Computed values

compound  system  method  remark  ΔG‡(TS1) vs. separated reactants (Si–O formation + H transfer, 25 °C) [kJ mol⁻¹]
O-O-bond-conserving cleavage of the Si-N bond of Si(OH)$_{3}$-N(SiH$_{3}$)$_{2}$ by H$_{2}$O$_{2}$ in water (cluster model of silicon nitride)  associative pathway, 3 additional explicit waters, etchant concentration 1 mol/L  PBE0-D3(BJ)/SMD//B3LYP-D4  this method missed its lab check; in ωB97M-V/SMD it lies below a neighboring minimum, so is no barrier from that side  73.1